DFT results

Q: What does MACE-MPA-0 (machine-learned potential) give for the orthorhombic PdAu₃In(110) surface (space group #63) (thickness t = 8.0 Å)?
A: The specific surface energy is 0.96 J/m².

Q: What does DFT (PBEsol) give for a V(O) (q = 0) center (next to 1 Mg, 2 Sn and 1 Zn) in monoclinic Mg₂SnZnO₄ (space group #6) (32-atom supercell, referenced to the pure elements)?
A: The formation energy is 3.84 eV.

Q: What does HSE06 hybrid DFT give for a V(Ga) (q = 0) center in orthorhombic LaHfAu₂Ga₂ (space group #38) (24-atom supercell, referenced to the pure elements) (remark: doubtful: it includes the strain energy of another functional's geometry)?
A: The formation energy is 2.24 eV.

Task: estimate the r2SCAN meta-GGA result for monoclinic ordered Cs₀.₅Rb₀.₅AgS₃ (space group #5).
Answer: me* 0.51 m_e